BN (boron nitride) (P6̄m2) by GFN1-xTB (tight binding) -> Hill shear modulus 78.57 GPa, VRH Young's modulus 195.0 GPa, elastic stiffness constant C11 836.8 GPa, elastic stiffness constant C12 238.6 GPa, elastic stiffness constant C13 0.99 GPa, elastic stiffness constant C33 10.41 GPa [observed: BN (cubic, F-43m): shear modulus 409 GPa; BN (α, P63/mmc): Young's modulus 33.73 GPa (ceramic, 298 K, hot-pressed, perpendicular to pressing direction)]
Co2Pd (Immm), +3% biaxial strain in the (001) plane by DFT (r2SCAN) -> magnetic moment per atom 1.41 μ_B/atom